First-principles data

## TiAl [P4/mmm], interstitial He, most stable site, He next to 1 Ti and 4 Al
r²SCAN results
remark: run without spin, though r2SCAN would give the crystal moments
He vibrational energy ħω (lowest of three modes, frozen host lattice): 63 meV
intermediate ħω of the three localized He modes in a rigid host lattice: 63 meV
highest He vibrational frequency ħω in the rigid-lattice approximation: 96 meV

## WC [P6̄m2], WC-type structure, under a constant hydrostatic pressure of 4 GPa, in tension along [0001], other stresses relaxed, stress and strain counted from the hydrostatic state
RPBE results
remark: not checked against measurements; in r2SCAN an instability sets in before the peak
theoretical tensile strength, taken at the first true-stress peak: 104.6 GPa
engineering strain corresponding to the ideal tensile strength: 27.5 %

## α-cristobalite SiO₂(101) surface with 4.9 single silanols/nm², etch step (*O)3Si(NH2) + H2O(g) → (*O)2Si(NH2)(OH) + *OH (H2O breaking the Si-O back bond), 1.63 nm² cell
r2SCAN+rVV10 results
remark: this method missed its lab check on barriers
ΔE‡ relative to the adsorbed reactants: 1.77 eV

## the gas-phase abstraction Si(CH3)3(N(CH3)2) + CF3 → Si(CH3)3(N(CH2)(CH3)) + CHF3
ωB97X-D3(BJ) results
C–H internuclear separation for the new bond in the second-listed product: 1.10 angstrom
C–H Mayer bond order in the second product (new bond): 0.99
Hirshfeld (stockholder) charge on the second product's C atom: 0.21 e

## Ir(111) with one fcc-bound O atom per four top-layer Ir atoms (2×2 periodicity), Br atom (bonded to 3 Ir of the surface; Br-surface Ir 2.54 to 2.80 Å) of reacted SiBr4 (split into Br2Si (on Ir and O) and 2 × Br (on Ir)), coverage 0.98 per nm²
RPBE ΔSCF on r2SCAN+rVV10 geometries results
remark: its lab check passed, but had no case like this; other products may be lower
binding energy of the Br 3d5/2 photoemission line (zero at the Fermi level, calibrated using one measured line): 68.63 eV

## the reaction ZrCpCl3* + Al(CH3)2Cl* → ZrCpCl2* + Al(CH3)2Cl2* on Al-terminated D023-ZrAl3(110)
optB88-vdW//rev-vdW-DF2 results
remark: this method puts whole depositions too far uphill
reaction energy for separately adsorbed reactants and products: -0.22 eV

## aqueous cleavage of the Si-O bond of Si(C(CH3)3)(OH)2-OSiH3 (a cluster model of a low-k film or a silane's monolayer) by water (helped by H3PO4), 3 further explicit waters, etchant at 1 mol/L, associative path
r2SCAN-D4/SMD//B3LYP-D4 results
remark: this method missed its lab check; the change with temperature is unreliable
per-bond log10 TST rate (rate in s⁻¹) for 1 M etchant at T = 80 °C: -6.0
per-bond log10 TST rate (rate in s⁻¹) for 1 M etchant at T = 160 °C: -4.5

## interstitial O near the interface of amorphous SiO₂ on amorphous InGaZnO₄ (model 2), 1.1 Å into the amorphous SiO2 from interface 2, bonded to 1 In + 1 O at charge +1, bonded to 3 In at charge -2
HSE06 results
remark: one site in one model; the defect moves or rebonds away from this site
M_tot (spin) for charge state 0: 0.00 μB
O–Zn bond length, the shortest bond of the O atom, in charge state 0: 1.894 angstrom
atomic charge of O in the intrinsic atomic orbital basis, charge state 0: -0.97 e

## (Ca, Sn)-codoped AlN in the rocksalt structure (16.7% and 16.7% of cation sites, respectively), stress-free, one quasi-random Al32Ca8Sn8N48 cell
r2SCAN+rVV10 results
mean net Bader charge of Al: 2.51 e
mean net Bader charge of Sn: 2.15 e
mean net Bader charge of Ca: 1.41 e
mean net Bader charge of N: -2.27 e

## InGaZnO₄ [P2/m], Si_Ga-N_O, with its cations ordered, on the O site with 2 Ga + 2 Zn neighbours at a mean 2.03 Å, net spin 1 μB at charge +1 and 0 μB at charge 0
HSE06 results
remark: such energies were too low in their lab check
vertical emission energy for radiative electron capture at charge state +1: 0.24 eV
vertical defect-to-conduction-band transition energy, initial charge 0: 2.62 eV
vertical transition energy for radiative hole capture, initial charge state 0: 0.40 eV
vertical valence-band-to-defect transition energy, initial charge +1: 2.78 eV

## rutile (TiO₂), Mn_Ti defect, charge +1, spin 2, about C1 symmetry, nucleus: O with 1 Mn at 1.96 Å and 2 Ti at 2.19 Å, 1.96 Å from the atom with the most spin
r2SCAN on HSE06 geometries results
remark: a lower, rearranged state exists
oxygen-17 quadrupole coupling constant (QCC): -9.49 MHz
∫(ρ↑ − ρ↓) dV over the atom's Voronoi cell: 0.709 electrons

## V_O–N complex near the a-La₂O₃/a-HfO₂ interface, 0.5 Å into the amorphous HfO2 from interface 1
HISS results
remark: one site in one model; a lower structure may be missing; not checked against measurements
passivation reaction energy referenced to N₂ molecules, with the Fermi level at mid-gap of amorphous La₂O₃ (negative = exothermic): 1.05 eV
passivation energy relative to NH₃ less 3/2 H₂, E_F at midgap of amorphous La₂O₃ (negative if exothermic): 2.28 eV

## cyclo[CCH₂CH₂CHCHCH₂CH₂CH](ads) + O(ads) → cyclo[CCH₂CH₂CHCHCH₂CHCH](ads) + OH(ads) on Rh(100)
harmonic transition-state theory on r2SCAN+rVV10//rev-vdW-DF2 results
remark: the same calculation in rev-vdW-DF2 missed its lab check on barriers
log₁₀(k_1/s⁻¹), forward step, per site with θ = 1 for each adsorbed reactant, T = 200 °C: 1.6
log₁₀(k_1/s⁻¹), forward step, per site with θ = 1 for each adsorbed reactant, T = 300 °C: 3.5
log₁₀(k_1/s⁻¹), forward step, per site with θ = 1 for each adsorbed reactant, T = 400 °C: 4.9
log10 of the reverse rate coefficient in s⁻¹ per surface site at 300 °C, for unit coverages of the reacting species: -1.7

## zinc-blende SiC, Co_Si defect, neutral, 1 unpaired electron
r²SCAN results
remark: rough, as its spin state depends on the k-points; rough, as a distortion around the defect is nearly unstable
Co–C bond-stretching force constant (3 nearest C neighbours): 8.5 eV/Å²
bond-stretching force constant k between Co and its 4th closest C atom: 7.9 eV/Å²

## metathesis reaction SiHCl₂CH₃ + Al(CH₃)₃ → SiHCl(CH₃)₂ + Al(CH₃)₂Cl in the gas phase
transition-state theory with Eckart tunneling on PBE0-D3(BJ)//ωB97X-D3(BJ) results
remark: not checked against measurements
base-10 logarithm of the limiting high-pressure rate constant k_∞ in cm³ molecule⁻¹ s⁻¹ at 100 °C: -24.6
base-10 logarithm of the limiting high-pressure rate constant k_∞ in cm³ molecule⁻¹ s⁻¹ at 200 °C: -22.7
base-10 logarithm of the limiting high-pressure rate constant k_∞ in cm³ molecule⁻¹ s⁻¹ at 300 °C: -21.4
base-10 logarithm of the limiting high-pressure rate constant k_∞ in cm³ molecule⁻¹ s⁻¹ at 400 °C: -20.5

## pristine (100) face of TiC, ordered monolayer of the phosphonic acid C4H11O3P (R-PO(OH)2 → RPO3H* + ½ H2, R = butyl), 3.57 molecules per nm², 1 per cell
r2SCAN+rVV10 on rev-vdW-DF2 geometries results
remark: this kind of calculation missed its lab check; such changes were mostly too negative
work function change upon coating: -0.14 eV